DFT results

[r2SCAN+rVV10] LiGdMg2(BF4)8 (C2/m, #12) (remark: the magnetic order is undecided): max. atomic moment = 6.84 Bohr magnetons, saturation magnetization = 0.16 T, magnetic energy difference ΔE = E_other − E_FM (lowest-energy other order) = 0.0 meV per magnetic atom
[r2SCAN+rVV10] KAg (Pm-3m): volume = 31.7 Å³ per atom
[SCAN] LuAlO3 (Pnma, #62): volume = 9.9 Å³ per atom
[HSE06+D3] PbThO4 (P21/c): calculated E_g (direct) = 2.53 eV, calculated band gap including spin-orbit coupling = 2.47 eV, crystallographic density D_x = 10.03 g/cm³, signed distance to the hull of all other phases (positive above) = 49 meV atom⁻¹